DFT results

W2C (Pbcn), Si substituting for C, 1 in 8; hybrid DFT (HSE06); density of states within about 0.4 eV of the Fermi energy: 0.373 states/eV per atom